DFT results

[SOGGA11] zinc-blende aluminum phosphide (F-43m, No. 216): optical birefringence (extraordinary minus ordinary) = 0.000
[SG4] MgBe7C4 (P-43m): optical birefringence (extraordinary minus ordinary) = 0.000
[DFT (LDA)] half-Heusler ZrPdGe (F-43m): optical birefringence (extraordinary minus ordinary) = 0.000
[DFT (PBEsol)] MgBe3Po4 (P-43m, No. 215): optical birefringence (extraordinary minus ordinary) = 0.000